DFT results

## Mo bulk crystal [Im-3m], etch reaction Mo(s) + 2 Hacac(g) → Mo(acac)2(g) + H2(g)
rev-vdW-DF2//r2SCAN+rVV10 results
remark: only r2SCAN+rVV10 has a lab check's verdict
total reaction energy per atom removed: 1.97 eV

## bixbyite indium oxide, interstitial Cu (Cu_i) diffusion, path: the lowest for long-range travel, charge +2
DFT (PBEsol) results
remark: not checked against measurements
diffusion energy barrier: 0.25 eV

## adatom of H on free-standing monolayer WS2 (2H) under 4% biaxial tension
r2SCAN+rVV10 results
remark: depends on the cell's size; the same atoms are lower as another defect; not checked against measurements
binding energy of the free neutral atom to the sheet (positive if bound): 0.76 eV

## amorphous InGaZnO4 with a low mass density of 5.24 g cm⁻³, O atom (bonded to 2 Ga and 1 Zn; 2.59 Å from the defect) at an O vacancy holding one H (charge -1; as H on metal; the missing O was bonded to 2 Ga and 1 Zn; nearest metals Ga at 1.7 Å, Ga at 1.8 Å, Zn at 3.1 Å, Zn at 3.3 Å and In at 3.4 Å)
r2SCAN meta-GGA results
remark: such values missed their lab check; a learned potential made the glass; metals trap two of the electrons, and in HSE06 such forms are almost never as stable as charge +1
¹⁷O C_Q: 4.85 MHz
EFG asymmetry parameter η: 0.34

## yttrium-doped Hf0.5Zr0.5O2 in the polar Pca2_1 phase, Y on 6.25% of cation sites with compensating V_O on 1.56% of O sites, (111) layer under equibiaxial strain of +2%, one Hf15Zr15Y2O63 special quasi-random cell, domain-wall-free switching with interchange of spacer and polar sublayers
DFT-LDA results
remark: the same calculation in r2SCAN+rVV10 missed its lab check; real films switch at far lower fields
intrinsic E_c from the steepest slope of the path (forward): 7.4 MV/cm
intrinsic coercive field from max. dE/dP along the path, backward switching: 4.7 MV/cm

## L12 ScIr3 [Pm-3m]
r2SCAN meta-GGA results
remark: not checked against measurements
ballistic-limit conductance per cross-sectional area, current crossing the (001) plane: 1.19 ×10¹⁵ S/m²
ballistic-limit conductance per cross-sectional area, current crossing the (110) plane: 1.19 ×10¹⁵ S/m²
ballistic-limit conductance per cross-sectional area, current crossing the (111) plane: 1.18 ×10¹⁵ S/m²
ballistic conductance per area, mean over all planes: 1.19 ×10¹⁵ S/m²

## fluorine interstitial defect in a-In-Ga-O, In/Ga = 1/5, site occupied as fluoride at defect charge -1, F bound 1.98 Å from Ga and 2.23 Å from In, electron chemical potential at the CBM, ½F2 reference state
HSE06 hybrid DFT results
remark: a learned potential made the glass; not checked against measurements; one site in one model
formation energy in charge state -1: -3.04 eV

## reaction SiH3Cl(g) → SiH2Cl(g) + H(g)
ωB97M-V//ωB97X-D3(BJ) results
remark: not checked against measurements
BDE(0 K): 3.91 eV

## gas-phase dissociative electron attachment e⁻ + GaH2Me → GaHMe + H⁻
r2SCAN-D4//ωB97X-D3(BJ) results
remark: not checked against measurements
thermochemical threshold E_th(0 K): 2.63 eV

## surface reaction CH3CH2CH2* → CH3CH2CH* + H* on the Ni-terminated δ-Ni2Si(100) surface (axes b < a < c)
harmonic transition-state theory on rev-vdW-DF2 results
remark: this method missed its lab check on barriers
log10 of the forward rate constant in s⁻¹ at 200 °C: 7.6
log10 of the forward rate constant in s⁻¹ at 300 °C: 8.6
log10 of the forward rate constant in s⁻¹ at 400 °C: 9.3
log10 of the site-normalized backward rate constant in s⁻¹ at unit coverages, 300 °C: 10.3

## the gas-phase dissociative ionization e⁻ + SiF(OH)3 → Si(OH)3⁺ + F + 2 e⁻
ωB97M-V//ωB97X-D3(BJ) results
remark: not checked against measurements
thermochemical threshold E_th(0 K): 13.66 eV

## Si(100)-(2×1), with one OH and one H on each dimer, and every OH on the same side of the row, N atom (bonded to 3 Si of the surface) of reacted NF3 (split into N (on Si) and 3 × F (on Si)), coverage 0.85 per nm²
r2SCAN ΔSCF on r2SCAN+rVV10 geometries results
remark: other products may be lower
N 1s core-level binding energy (CLBE, from the surface's pre-adsorption vacuum level, aligned to one measured peak): 401.48 eV

## monoclinic zirconia, H interstitial, charge +1, C1 symmetry, atom: the defect's H, with 1 O and 1 Zr as neighbours
r2SCAN meta-GGA results
on-site IFC along the stiffest principal axis (rest of the lattice fixed): 43.2 eV/Å²
middle eigenvalue of the on-site force-constant matrix with all other atoms held fixed: 2.97 eV/Å²
self-force constant along the softest principal axis with the rest of the lattice frozen: 1.96 eV/Å²
decrease in harmonic zero-point energy on replacing hydrogen with deuterium: 89 meV

## V_O + NH complex near the a-HfO2/a-In2O3 interface, depth in a-HfO2 = 1.0 Å, relative to interface 1
r2SCAN meta-GGA results
remark: one site in one model; a metastable level in HSE06; the passivant doesn't stay bonded at the defect; the same calculation in HSE06 missed its lab check
(+2/+1) charge transition level above the a-In2O3 VBM: 0.55 eV

## ordered Hf0.5Zr0.5O2 [No. 7], defect pair of a Hf vacancy and an O vacancy, polar orthorhombic phase, Hf and Zr in alternate (001) planes, charge -3, spin 1/2, on the O site with 2 Hf and 1 Zr at a mean 2.11 Å, about C1 symmetry, nucleus: Zr with 7 O at 2.04 to 2.28 Å, 3.55 Å from the atom with the most spin
HSE06 hybrid DFT results
remark: hardly checked against measurements for such a metal; the orbital term is left out, and may be large; the isotropic part lacks core polarization
⁹¹Zr anisotropic hyperfine coupling constant b (A∥ = a + 2b): 0.73 MHz

## monoclinic (P21/c) Hf0.5Zr0.5O2 with Sm on 18.8% of the cation sites and compensating vacancies on 4.69% of the O sites, stress-free, one quasi-random Hf13Zr13Sm6O61 cell
HSE06 hybrid DFT results
mean static dielectric constant at fixed strain: 18.1
smallest principal static relative permittivity, strain-clamped: 16.0
intermediate principal value of the clamped static dielectric tensor: 18.6
highest principal static relative permittivity at constant strain: 19.5

## SiF2 adsorbed on RhSi(011) (MnP type, b < a < c setting) with Si termination
detailed balance with unit sticking on r2SCAN+rVV10//rev-vdW-DF2 results
remark: the same calculation in rev-vdW-DF2 missed its lab check on binding energies
log10 k_des (s⁻¹) at 200 °C: -13.4
log10 k_des (s⁻¹) at 300 °C: -8.1
log10 k_des (s⁻¹) at 400 °C: -4.5

## cyclo[C(CH2CH3)(SiCl2)CHCHCHCH] adsorbed on Ru/Si-terminated CsCl-type RuSi(110)
r2SCAN+rVV10//rev-vdW-DF2 results
remark: the same calculation in rev-vdW-DF2 missed its lab check
E_form using CH4, SiH4, HCl and H2 gases as references: 4.06 eV

## amorphous In-Ga oxide (In:Ga = 3:1), In atom (bonded to 6 O; to 5 O without the defect; 3.34 Å from the defect) at interstitial H (charge -1; as H on metal; nearest metals Ga at 1.5 Å, In at 2.3 Å, In at 2.5 Å, In at 3.3 Å and Ga at 3.4 Å)
r2SCAN meta-GGA results
remark: not checked against measurements; a learned potential made the glass; usually not the lowest form at this charge; includes a lasting rearrangement of the glass; without the cell's charged background, about 0.2 eV higher per unit of positive charge; with the core hole its sign may differ
initial-state indium 1s core-electron binding energy minus its mean value in the film without defects: 0.10 eV
defect-induced initial-state shift in the In 1s binding energy of the same atom: 0.05 eV

## dried non-crystalline SiO2 with strained, surface-exposed Si and free OH at an areal density of 1.4 nm⁻², F atom (bonded to Si of the surface) of reacted XeF2 (split into FXe (on O) and F (on Si)), adsorbate coverage of 0.69 per nm²
r2SCAN ΔSCF on r2SCAN+rVV10 geometries results
remark: its lab check passed, but had no case like this; one small patch, and a learned potential made the glass; the surface is metastable, as it has a lower form; other products may be lower
F 1s core-level binding energy (CLBE, from the surface's pre-adsorption vacuum level, aligned to one measured peak): 692.79 eV

## neutral N atom interacting with a neutral Ga atom in vacuum, state: lowest found, energy reference: free atoms
scalar-relativistic ωB97M-V results
remark: not checked against measurements
E_int at R = 0.9 Å: 49.39 eV
E_int at R = 1 Å: 29.49 eV
E_int at R = 1.1 Å: 16.93 eV
E_int at R = 1.2 Å: 9.094 eV
E_int at R = 1.3 Å: 4.344 eV
E_int at R = 1.4 Å: 1.596 eV

## the reaction CH3CH2C* → CH3CHC* + H* on Si-terminated TaSi2(10-12)
optB88-vdW//rev-vdW-DF2 results
remark: the same calculation in rev-vdW-DF2 missed its lab check
intrinsic activation energy of the surface step, from the adsorbed reactant: 0.82 eV

## the reaction Ru(acac)2(CO)2* → Ru(acac)2(CO)* + CO* on Ru(0001) precovered with 1.9 acac per nm², 1.59 nm² cell, acac: acetylacetonate
optB88-vdW//rev-vdW-DF2 results
remark: the same calculation in rev-vdW-DF2 missed its lab check on clean surfaces' barriers; the saddle has no imaginary mode on a rigid slab; any barrier to entering the layer is left out
E_a,app (from the gas-phase reactant): -1.86 eV

## aqueous-phase [Cu(C3H6NO3)(H2O)2], distorted seesaw, singlet, ligand bound by 1 alcohol OH and 1 amine N, protonated at coordinated alcohol O; ligand, in any protonation state: L-serinate
ωB97M-V/SMD//B3LYP-D4 with no outer waters results
remark: a structure keeps a stray imaginary mode
HOMO energy: -8.338 eV
E_LUMO (possibly a diffuse state): 0.623 eV
solvation energy from a continuum solvent model: -170.1 kJ mol⁻¹
net dipole moment: 16.38 D

## clean W(110), reaction Hf(NEtMe)4 → C12H31HfN4* + H* (by C-H scission; Hf(NEtMe)4 = tetrakis(ethylmethylamido)hafnium), surface cell area 1.13 nm², p = 10 Pa
transition-state theory on rev-vdW-DF2//r2SCAN+rVV10 results
remark: this method missed its lab check on sticking probabilities; crowded by its periodic images
base-10 logarithm of the per-site net rate in s⁻¹ at 150 °C, assuming no competing reactions: 4.1
base-10 logarithm of the per-site net rate in s⁻¹ at 250 °C, assuming no competing reactions: 4.1
base-10 logarithm of the per-site net rate in s⁻¹ at 350 °C, assuming no competing reactions: 4.0
base-10 logarithm of the per-site net rate in s⁻¹ at 450 °C, assuming no competing reactions: 4.0

## amorphous Al2O3 with 7.2 OH per nm², reaction O-H* + SiMe3(OMe) → O-SiMe3* + MeOH (SiMe3(OMe) = methoxytrimethylsilane), 1.11 nm² cell
r2SCAN+rVV10 results
remark: not checked against measurements; one patch of a glass that a learned potential made; the slab has a lower form
reaction energy with the products still adsorbed, referenced to the separated reactants: -0.66 eV
reaction energy including product desorption, relative to the separated reactants: 0.13 eV
net reaction energy with reactants and products at infinite separation and the surface annealed: 0.03 eV
reaction energy for desorption of the gaseous product: 0.80 eV

## monoclinic HfO2 [P21/c], Mg on Hf's site next to a vacancy of O, charge -1, spin 1/2, on the O site with 3 Hf at a mean 2.08 Å, about C1 symmetry, nucleus: O with 2 Hf at 1.99 to 2.01 Å and 1 Mg at 2.11 Å, 3.63 Å from the atom with the most spin
r2SCAN on HSE06 geometries results
remark: in a test radical the isotropic part was over 25% off the all-electron value
isotropic ¹⁷O HFCC: -13.9 MHz
b(¹⁷O) in A∥ = a + 2b: -2.48 MHz

## 4H-SiC [P63mc], interstitial Si, 4H polytype, charge +3, spin 1/2, about C3v symmetry, nucleus: Si with 3 C at 1.83 Å and 6 Si at 2.36 to 2.37 Å, part of the defect and with the most spin
HSE06 hybrid DFT results
remark: this charge is never the stable one
Voronoi spin population of the atom: 0.344 electrons
site-projected net spin of s character (PAW sphere): 0.114 electrons
net p-electron spin within the atom's projector augmented-wave sphere: 0.120 electrons
atomic d spin population ρ_d (PAW sphere): 0.009 electrons

## ligand-exchange pathway from SiH3N(CH3)2 + Al(CH3)2Cl to SiH2ClN(CH3)2 + AlH(CH3)2 in the gas phase
CCSD(T)//ωB97X-D3(BJ) results
remark: not checked against measurements
enthalpy change of the reaction at 298 K: 60.2 kJ mol⁻¹

## O out-diffusion at the Co/Si-terminated CoSi(100) surface, initial state: most stable subsurface site down to 2.15 Å, final state: most stable surface site, 1.3 O atoms nm⁻²
BEEF-vdW + harmonic transition-state theory on rescaled rev-vdW-DF2 geometries and vibrations results
remark: not checked against measurements
log₁₀(k/s⁻¹) at 200 °C: 9.8
log₁₀(k/s⁻¹) at 300 °C: 10.3
log₁₀(k/s⁻¹) at 400 °C: 10.7

## inward diffusion of O at the Rh(111) surface, the most weakly bound atom of an adsorbed layer of 5.3 O atoms/nm² (3 per cell), with the others left on the surface, from its most stable site on the surface to that up to 2.15 Å deep
BEEF-vdW + harmonic transition-state theory on rescaled rev-vdW-DF2 geometries and vibrations results
remark: not checked against measurements
log₁₀(k/s⁻¹) at 200 °C: -9.8
log₁₀(k/s⁻¹) at 300 °C: -5.8
log₁₀(k/s⁻¹) at 400 °C: -3.1

## amorphous Si2N2O with 1.7 NH2, 3.4 OH and 3.4 NH per nm², reaction O-H* + PH3 → O-PH2* + H2, 1.18 nm² cell
r2SCAN+rVV10 results
remark: one patch of a glass that a learned potential made; the slab has a lower form
QTAIM charge of the reacting O atom at the transition state: -1.47 e
QTAIM charge of the reacting P atom at the transition state: 1.58 e